Simulation summary

Mg$_5$ZnO$_6$ (P$\bar{6}$m2, hexagonal), neutral vacancy on the O sublattice (VO) (site 2 of 4), 36-atom supercell
functional: r²SCAN
mean radial shift ⟨Δr⟩ of the defect's first neighbours (negative if inward): 0.022 Å
maximum change in position of a host atom: 0.073 Å

LiAuS (Fddd, orthorhombic), neutral vacancy on the Au sublattice (VAu), 24-atom supercell
functional: PBE
mean radial shift ⟨Δr⟩ of the defect's first neighbours (negative if inward): -0.032 Å
maximum change in position of a host atom: 0.167 Å

NaCl-type SrO, neutral vacancy on the Sr sublattice (VSr), 32-atom supercell
functional: PBEsol
mean radial shift ⟨Δr⟩ of the defect's first neighbours (negative if inward): 0.195 Å
maximum change in position of a host atom: 0.195 Å

GeSn$_3$Si$_2$N$_8$ (C2, monoclinic), neutral vacancy on the Sn sublattice (VSn) (site 2 of 2), 28-atom supercell
functional: PBEsol
mean radial shift ⟨Δr⟩ of the defect's first neighbours (negative if inward): -0.004 Å
maximum change in position of a host atom: 0.289 Å

Ba$_3$SrTa$_2$O$_9$ (P$\bar{3}$m1, trigonal), neutral vacancy on the Ta sublattice (VTa), 30-atom supercell
functional: LDA
mean radial shift ⟨Δr⟩ of the defect's first neighbours (negative if inward): -0.022 Å
maximum change in position of a host atom: 0.485 Å

MnNiP (P$\bar{6}$2m, hexagonal), neutral vacancy on the Ni sublattice (VNi), 27-atom supercell
functional: PBEsol
mean radial shift ⟨Δr⟩ of the defect's first neighbours (negative if inward): -0.092 Å
maximum change in position of a host atom: 0.121 Å

Zr$_4$WC$_5$ (R$\bar{3}$m, rhombohedral), neutral vacancy on the Zr sublattice (VZr) (site 2 of 2), 30-atom supercell
functional: r²SCAN
mean radial shift ⟨Δr⟩ of the defect's first neighbours (negative if inward): 0.133 Å
maximum change in position of a host atom: 0.138 Å

Al$_2$AsSb (P3m1, trigonal), neutral vacancy on the Al sublattice (VAl) (next to 1 As and 3 Sb), 36-atom supercell
functional: PBE
mean radial shift ⟨Δr⟩ of the defect's first neighbours (negative if inward): -0.311 Å
maximum change in position of a host atom: 0.365 Å

TiTa$_2$Ge$_2$Si$_4$ (C2, monoclinic), neutral Ti antisite on the Si site (TiSi) (next to 5 Si, 2 Ta and 3 Ti), 27-atom supercell
functional: PBE
mean radial shift ⟨Δr⟩ of the defect's first neighbours (negative if inward): 0.033 Å
maximum change in position of a host atom: 0.124 Å

Ga$_2$PAs (Cm, monoclinic), neutral vacancy on the P sublattice (VP), -0.75% biaxial strain in the (11$\bar{2}$0) plane (cubic {110}), 36-atom supercell
functional: PBEsol
mean radial shift ⟨Δr⟩ of the defect's first neighbours (negative if inward): -0.234 Å
maximum change in position of a host atom: 0.760 Å

WSiC$_2$ (R3m, rhombohedral), neutral vacancy on the Si sublattice (VSi), 28-atom supercell
functional: r²SCAN
mean radial shift ⟨Δr⟩ of the defect's first neighbours (negative if inward): 0.306 Å
maximum change in position of a host atom: 0.328 Å

RuWN$_2$ (P3m1, trigonal), neutral vacancy on the N sublattice (VN) (next to 1 Ru and 3 W), 36-atom supercell
functional: PBE
mean radial shift ⟨Δr⟩ of the defect's first neighbours (negative if inward): -0.095 Å
maximum change in position of a host atom: 0.172 Å

Sn$_3$S$_5$Se (P3m1, trigonal), neutral vacancy on the S sublattice (VS) (site 1 of 5), 36-atom supercell
functional: PBE+D3(BJ)
mean radial shift ⟨Δr⟩ of the defect's first neighbours (negative if inward): 0.011 Å
maximum change in position of a host atom: 0.700 Å

GaAl$_3$N$_4$ (Pmn2$_1$, orthorhombic), neutral vacancy on the Al sublattice (VAl) (site 2 of 3), 32-atom supercell
functional: PBEsol
mean radial shift ⟨Δr⟩ of the defect's first neighbours (negative if inward): 0.408 Å
maximum change in position of a host atom: 0.807 Å

Ga$_2$AlP$_2$As (P3m1, trigonal), neutral P antisite on the As site (PAs), 24-atom supercell
functional: LDA
mean radial shift ⟨Δr⟩ of the defect's first neighbours (negative if inward): -0.055 Å
maximum change in position of a host atom: 0.063 Å

HfZrMoN3 (P3m1), neutral Hf vacancy (site 1 of 2), 48-atom cell
functional: LDA
mean radial shift ⟨Δr⟩ of the defect's first neighbours (negative if inward): 0.065 Å
maximum change in position of a host atom: 0.085 Å

SnSi$_3$Ge$_4$ (R3m, rhombohedral), neutral Si antisite on the Sn site (SiSn), 32-atom supercell
functional: PBE
mean radial shift ⟨Δr⟩ of the defect's first neighbours (negative if inward): -0.161 Å
maximum change in position of a host atom: 0.191 Å

GeSi3O8 (P2/m), neutral Si vacancy (site 2 of 2), 48-atom cell
functional: PBE
mean radial shift ⟨Δr⟩ of the defect's first neighbours (negative if inward): 0.144 Å
maximum change in position of a host atom: 0.176 Å

C$_2$As$_2$Te (P$\bar{3}$m1, trigonal), neutral vacancy on the As sublattice (VAs), 35-atom supercell
functional: PBE+D3(BJ)
mean radial shift ⟨Δr⟩ of the defect's first neighbours (negative if inward): 0.178 Å
maximum change in position of a host atom: 0.231 Å

PtPdGe$_2$ (P2$_1$, monoclinic), neutral Pt antisite on the Ge site (PtGe) (7-fold site), 32-atom supercell
functional: PBEsol
mean radial shift ⟨Δr⟩ of the defect's first neighbours (negative if inward): 0.131 Å
maximum change in position of a host atom: 0.569 Å

niningerite (MgS), neutral vacancy on the Mg sublattice (VMg), 32-atom supercell
functional: r²SCAN
mean radial shift ⟨Δr⟩ of the defect's first neighbours (negative if inward): 0.069 Å
maximum change in position of a host atom: 0.069 Å

LiCu3 (I4/mmm), neutral Cu vacancy (site 2 of 2), 32-atom cell
functional: PBE
mean radial shift ⟨Δr⟩ of the defect's first neighbours (negative if inward): -0.007 Å
maximum change in position of a host atom: 0.123 Å

TiPtSe$_4$ (P$\bar{3}$m1, trigonal), neutral vacancy on the Se sublattice (VSe) (site 1 of 4), 36-atom supercell
functional: PBE+D3(BJ)
mean radial shift ⟨Δr⟩ of the defect's first neighbours (negative if inward): 0.329 Å
maximum change in position of a host atom: 0.369 Å

Y$_2$PF$_3$ (Cmmm, orthorhombic), neutral vacancy on the F sublattice (VF) (site 1 of 2), 24-atom supercell
functional: r²SCAN
mean radial shift ⟨Δr⟩ of the defect's first neighbours (negative if inward): 0.125 Å
maximum change in position of a host atom: 0.174 Å

Bi2O2Se (I4/mmm), neutral Bi vacancy, 25-atom cell
functional: PBE
mean radial shift ⟨Δr⟩ of the defect's first neighbours (negative if inward): 0.173 Å
maximum change in position of a host atom: 0.175 Å

cubic Laves phase NbCr$_2$, neutral vacancy on the Nb sublattice (VNb), 24-atom supercell
functional: PBEsol
mean radial shift ⟨Δr⟩ of the defect's first neighbours (negative if inward): -0.038 Å
maximum change in position of a host atom: 0.082 Å

Ni$_2$B (I4/mcm, tetragonal), neutral Ni antisite on the B site (NiB), 24-atom supercell
functional: PBE
mean radial shift ⟨Δr⟩ of the defect's first neighbours (negative if inward): 0.100 Å
maximum change in position of a host atom: 0.141 Å

NaAg$_2$ (Fd$\bar{3}$m, cubic), neutral vacancy on the Ag sublattice (VAg), 24-atom supercell
functional: PBE
mean radial shift ⟨Δr⟩ of the defect's first neighbours (negative if inward): -0.012 Å
maximum change in position of a host atom: 0.022 Å

Bi$_2$Sb$_2$STe$_5$ (P1, triclinic), neutral Sb antisite on the Te site (SbTe) (site 1 of 5), 30-atom supercell
functional: PBEsol
mean radial shift ⟨Δr⟩ of the defect's first neighbours (negative if inward): -0.093 Å
maximum change in position of a host atom: 0.146 Å

Hf$_2$CN (R$\bar{3}$m, rhombohedral), neutral vacancy on the Hf sublattice (VHf) (next to 6 C), 32-atom supercell
functional: PBEsol
mean radial shift ⟨Δr⟩ of the defect's first neighbours (negative if inward): 0.074 Å
maximum change in position of a host atom: 0.087 Å

IrPtSi2 (Cm), neutral Ir vacancy (site 3 of 3), 32-atom cell
functional: PBEsol
mean radial shift ⟨Δr⟩ of the defect's first neighbours (negative if inward): -0.052 Å
maximum change in position of a host atom: 0.162 Å

IrCu$_4$Al$_5$ (P4/m, tetragonal), neutral vacancy on the Al sublattice (VAl) (8-fold site), 30-atom supercell
functional: PBEsol
mean radial shift ⟨Δr⟩ of the defect's first neighbours (negative if inward): -0.218 Å
maximum change in position of a host atom: 0.223 Å